Simulation summary

Calculations on MnSnF₆ (P1̄) (same cell size and shape as CuSnF₆) with GGA-PBEsol (remark: without LO-TO splitting) yield a highest zone-center phonon of 548 cm⁻¹.
With HSE, we obtain for ZrGe5Ta2C2 (I4/mmm) a volume of 15.7 Å³ per atom.
With GGA-PBEsol, we obtain for ordered Na₁.₅Li₀.₅SnO₃ (P1) an electron effective mass of 0.39 electron masses.
With GGA-PBEsol, we obtain for BaCoAsO6 (P312) a lowest optical phonon at the zone centre (negative if imaginary) of 92.26 cm⁻¹.
Calculations on Hf₂RuCu (Fm3̄m) with SevenNet-l3i5 (machine-learned potential) yield a volume of 17.2 Å³ per atom.
With rev-vdW-DF2, we obtain for Ag₂ZnSiS₂TeSe (Cm) a formation energy of -0.36 eV per atom.
Calculations on NiSn₄ (I4/mmm) ((001) plane strained biaxially by +2.4%) with r²SCAN yield a lowest optical phonon at the zone centre (negative if imaginary) of 13.44 cm⁻¹.
Calculations on Pb₃HgTe₄ (R3m) with r²SCAN yield an electron effective mass of 0.13 electron masses.
With GGA-PBEsol, we obtain for ordered CdSnS₀.₅SeTe₀.₅ (Pmm2) (same cell size and shape as Sn₂Pb₂SSe₂Te) a lowest optical phonon at the zone centre (negative if imaginary) of -69.48 cm⁻¹.
Calculations on LiVI₃ (P6₃/mmc) with MACE-MPA-0 (machine-learned potential) (remark: not the ground state; without LO-TO splitting) yield a highest zone-center phonon of 231 cm⁻¹.
Calculations on Zr₂FePd (P4/mmm) with HSE yield a magnetic moment of 0.36 μB per atom.
With HSE12, we obtain for WMoIrCu (Pmmm) (remark: without LO-TO splitting) a highest zone-center phonon of 244 cm⁻¹.